Compound	Case	Functional	Remark	Result
surface reaction MoF(ads) → Mo(ads) + F(ads) on Mo(110)	-	r²SCAN+rVV10//rev-vdW-DF2	this method puts whole depositions too far uphill	ΔE_rxn (species adsorbed separately) 0.12 eV
reaction TiCpCl3* + Al(CH3)3* → Al(CH3)3Cl* + TiCpCl2* on Al-terminated γ-TiAl(110)	-	RPBE//rev-vdW-DF2	this method puts whole depositions too far uphill; may include the slab's own magnetism	ΔE_rxn (species adsorbed separately) -0.42 eV
the reaction N(CH3)2* → CH3NCH2* + H* on Al-terminated Al3Ta(110)	-	rev-vdW-DF2	not checked against measurements	ΔE_rxn (species adsorbed separately) 0.98 eV
the reaction CoH(PF2)* → Co(PF2)* + H* on Al/Co-terminated CoAl(110)	-	rev-vdW-DF2	this method puts whole depositions too far uphill	ΔE_rxn (species adsorbed separately) -0.05 eV
clean Cu(111)	reaction SiH3(NiPr2) → SiH2(NiPr2)* + H* (SiH3(NiPr2) = (diisopropylamino)silane) at a full inhibitor layer of aniline (bound by aniline → C6H6N* + ½ H2; 5.4 per nm²), less one molecule per cell,, 1.48 nm² cell	rev-vdW-DF2//r²SCAN+rVV10	not checked against measurements	ΔE, separated reactants → adsorbed products 1.72 eV
otherwise clean Si(001)-(2×1) surface	reaction SiHCl* → Si* + HCl(g) (elimination from an adsorbed fragment; the group's Cl leaves with one of its own H atoms) bridging the two atoms of one dimer (Si and Si), 2.36 nm² cell	rev-vdW-DF2//r²SCAN+rVV10	not checked against measurements	ΔE to the non-interacting products (reaction energy) 2.29 eV
decomposition of adsorbed CH2C(CH2)CO to adsorbed CH2CCH2 and adsorbed CO on the Ru(0001) surface	-	RPBE//rev-vdW-DF2	not checked against measurements	ΔE_rxn (species adsorbed separately) -0.76 eV
amorphous Si3N4 with 4.3 NH2 and 4.3 NH per nm²	etch step (*N)3SiF + HF(g) + H2O(g) → (*N)2SiF2 + *NH + H2O(g) (HF breaking the Si-N back bond, with H2O as the proton's relay), at a site where one Si atom starts bonded to F at 1.59, N at 1.73, N at 1.76, N at 1.78 Å, 1.16 nm² cell	rev-vdW-DF2//r²SCAN+rVV10	not checked against measurements; its edge-sharing tetrahedra may be unusually reactive; one patch of a glass that a learned potential made; one site of one small amorphous model; the surface is metastable, as it has a lower form	reaction energy at infinite separation of both reactants and products -0.25 eV
surface reaction CH2C(C)C(CH2)CH2_ads → CH2CCH2_ads + CH2CC_ads on RuAl(100), Al termination	-	r²SCAN+rVV10//rev-vdW-DF2	not checked against measurements	ΔE_rxn (species adsorbed separately) 0.76 eV
AlN(11-20) clean surface	reaction Si (adatom) + Al (top layer) → Si (top layer) + Al (adatom) (an adatom's exchange into the top layer), 1.07 nm² cell	HSE06-D3(BJ)//r²SCAN+rVV10	not checked against measurements	reaction energy (ΔE_rxn) -0.46 eV
reaction Ir(MeCp)(cod)* → Ir(cyclo[C(CH2)CHCHCHCH])(cod)* + H* on Ir(211)	cod: 1,5-cyclooctadiene	rev-vdW-DF2	this method puts whole depositions too far uphill	ΔE_rxn (species adsorbed separately) -1.01 eV
surface step CH3CH* + O* → CH3C* + OH* on the (111) face of rhodium	-	optB88-vdW//rev-vdW-DF2	not checked against measurements	ΔE_rxn (species adsorbed separately) -0.50 eV